Calculated properties

Calculations on β-Ge3N4 (under biaxial strain of -0.75% in the (0001) plane) with PBEsol yield a total energy per atom referenced to zero strain of 1.767 meV/atom and an average in-plane stress (σ_xx + σ_yy)/2 (tensile > 0) of -3.090 GPa.
With PET-OMAD-S (machine-learned potential), we obtain for Zn5S4Se (R3m) ([11-20] axis strained uniaxially by -1.5%) a total energy per atom referenced to zero strain of 1.267 meV/atom and an axial stress under uniaxial loading (tensile positive) of -1.373 GPa.
With PET-MAD-S 1.6 (machine-learned potential), we obtain for Ge4Si (Imma) (-2.25% biaxial strain in the (010) plane) a total energy per atom referenced to zero strain of 10.43 meV/atom and an average in-plane stress (σ_xx + σ_yy)/2 (tensile > 0) of -3.394 GPa.
With PBE, we obtain for HfZrGe4Si2O16 (C2/m) (under biaxial strain of -1.5% in the (001) plane) (remark: doubtful: it includes the strain energy of another functional's geometry) a total energy per atom referenced to zero strain of 12.33 meV/atom.
With MACE-MPA-0 (machine-learned potential), we obtain for Fe3NiB2 (Fmm2) ([001] axis strained uniaxially by -1%) a total energy per atom referenced to zero strain of 0.996 meV/atom and an axial stress under uniaxial loading (tensile positive) of -3.592 GPa.
With MACE-MPA-0 (machine-learned potential), we obtain for RuRhCo2Al4 (Pmm2) (+1.5% uniaxial strain along [001]) a total energy per atom referenced to zero strain of 2.546 meV/atom and an axial stress under uniaxial loading (tensile positive) of 4.296 GPa.
With Stillinger-Weber (force field), we obtain for wurtzite GaN (P6_3mc) ([1-100] axis strained uniaxially by +2.4%) a total energy per atom referenced to zero strain of 5.766 meV/atom and an axial stress under uniaxial loading (tensile positive) of 6.774 GPa.
With Vashishta (force field), we obtain for wurtzite SiC ([0001] axis strained uniaxially by +0.5%) a total energy per atom referenced to zero strain of 0.235 meV/atom and an axial stress under uniaxial loading (tensile positive) of 1.493 GPa.
Calculations on galaxite (MnAl2O4) (under biaxial strain of -0.8% in the (001) plane) with SevenNet-0 (machine-learned potential) yield a total energy per atom referenced to zero strain of 0.791 meV/atom and an average in-plane stress (σ_xx + σ_yy)/2 (tensile > 0) of -1.559 GPa.
Calculations on orthorhombic PtSi ([100] axis strained uniaxially by +2%) with PET-OMAD-S (machine-learned potential) yield a total energy per atom referenced to zero strain of 2.412 meV/atom and an axial stress under uniaxial loading (tensile positive) of 2.592 GPa.
Calculations on In2PSb (R3m) ([1-100] axis strained uniaxially by -1.2%) with SevenNet-l3i5 (machine-learned potential) yield a total energy per atom referenced to zero strain of 0.712 meV/atom and an axial stress under uniaxial loading (tensile positive) of -0.599 GPa.
Calculations on γ-Si3N4 (Fd-3m) (+1.6% (001) biaxial strain, out-of-plane dimension fixed) with PBEsol (remark: doubtful) yield a total energy per atom referenced to zero strain of 9.144 meV/atom.
With PBEsol, we obtain for Ge4ScBi3Te10 (Pm) (-0.75% biaxial strain in the (001) plane) (remark: doubtful) a total energy per atom referenced to zero strain of 1.305 meV/atom.
Calculations on InGa4Al3N8 (Cm) (+3% uniaxial strain along [001]) with PBE yield a total energy per atom referenced to zero strain of 8.541 meV/atom and an axial stress under uniaxial loading (tensile positive) of 7.837 GPa.
Calculations on ZrSnS3Se (P3m1) (+1.5% (0001) biaxial strain, out-of-plane dimension fixed) with PET-MAD-S 1.6+D3(BJ) (machine-learned potential) yield a total energy per atom referenced to zero strain of 5.123 meV/atom and an average in-plane stress (σ_xx + σ_yy)/2 (tensile > 0) of 2.251 GPa.
Calculations on HfSSe (P3m1) ([0001] axis strained uniaxially by -3%) with rev-vdW-DF2 yield a total energy per atom referenced to zero strain of 3.276 meV/atom and an axial stress under uniaxial loading (tensile positive) of -1.617 GPa.
With PBEsol, we obtain for cubic SrTiO3 (Pm-3m) (under biaxial strain of +3% in the (001) plane) (remark: doubtful) a total energy per atom referenced to zero strain of 22.88 meV/atom.
Calculations on Ga5AlP3As3 (Cm) ([100] axis strained uniaxially by +1%) with PET-OMat-S (machine-learned potential) yield a total energy per atom referenced to zero strain of 0.582 meV/atom and an axial stress under uniaxial loading (tensile positive) of 0.850 GPa.
With MACE-MPA-0 (machine-learned potential), we obtain for C15 ZrV2 (Fd-3m) (+1.2% biaxial strain in the (001) plane) a total energy per atom referenced to zero strain of 1.333 meV/atom and an average in-plane stress (σ_xx + σ_yy)/2 (tensile > 0) of 1.047 GPa.
With PET-OMat-S+D3(BJ) (machine-learned potential), we obtain for demicheleite-(Cl) (BiSCl) ([001] axis strained uniaxially by +4.5%) a total energy per atom referenced to zero strain of 1.483 meV/atom and an axial stress under uniaxial loading (tensile positive) of 0.383 GPa.
With PBEsol, we obtain for GeSi2N4 (Cc) (-2.25% (001) biaxial strain, out-of-plane dimension fixed) a total energy per atom referenced to zero strain of 19.99 meV/atom and an average in-plane stress (σ_xx + σ_yy)/2 (tensile > 0) of -14.32 GPa.
With PET-OMAD-S (machine-learned potential), we obtain for Mg3Ru2 (P4_132) (under biaxial strain of -0.5% in the (001) plane) a total energy per atom referenced to zero strain of 0.453 meV/atom and an average in-plane stress (σ_xx + σ_yy)/2 (tensile > 0) of -0.905 GPa.
Calculations on Sr3ZrTi2O9 (Cmmm) (-2.25% (001) biaxial strain, out-of-plane dimension fixed) with rigid-ion Morse (force field) yield a total energy per atom referenced to zero strain of 18.16 meV/atom and an average in-plane stress (σ_xx + σ_yy)/2 (tensile > 0) of -10.74 GPa.
With PBEsol, we obtain for Li2Pt7Pd7 (C2) (+1.5% (001) biaxial strain, out-of-plane dimension fixed) (remark: doubtful) a total energy per atom referenced to zero strain of 9.329 meV/atom.
With MACE-MPA-0+D3(BJ) (machine-learned potential), we obtain for W4SSe7 (Pm) (shear strain of +1.2% between the [010] and [001] directions) a total energy per atom referenced to zero strain of 0.171 meV/atom and a shear stress of 0.222 GPa.
With PBEsol, we obtain for SnSi3O8 (C2) (-1.5% uniaxial strain along [010]) a total energy per atom referenced to zero strain of 0.612 meV/atom and an axial stress under uniaxial loading (tensile positive) of -0.431 GPa.
Calculations on Co4GeSi3 (R3) (under biaxial strain of +0.5% in the (0001) plane) with PBEsol yield a total energy per atom referenced to zero strain of 0.684 meV/atom and an average in-plane stress (σ_xx + σ_yy)/2 (tensile > 0) of 2.048 GPa.
Calculations on FeCo5 (Cm) (+1.8% shear strain between [001] and [010]) with MACE-MPA-0 (machine-learned potential) yield a total energy per atom referenced to zero strain of 0.681 meV/atom and a shear stress of 1.097 GPa.
With PBE, we obtain for a nanosheet of Zn2In2S5 (isotropic in-plane strain of +1%) a total energy per atom referenced to zero strain of 1.128 meV/atom and an average in-plane stress (tensile positive) of 1.461 N/m.
With Buckingham (force field), we obtain for columbite TiO2 (-1.5% (001) biaxial strain, out-of-plane dimension fixed) a total energy per atom referenced to zero strain of 7.706 meV/atom and an average in-plane stress (σ_xx + σ_yy)/2 (tensile > 0) of -8.538 GPa.
Calculations on AgCu11Al4 (P-4m2) (under biaxial strain of +1% in the (001) plane) with PET-OMAD-S (machine-learned potential) yield a total energy per atom referenced to zero strain of 0.723 meV/atom and an average in-plane stress (σ_xx + σ_yy)/2 (tensile > 0) of 0.890 GPa.
With PET-OMAD-S (machine-learned potential), we obtain for HfZrGe2O8 (P422) (under biaxial strain of -1.2% in the (001) plane) a total energy per atom referenced to zero strain of 4.167 meV/atom and an average in-plane stress (σ_xx + σ_yy)/2 (tensile > 0) of -5.501 GPa.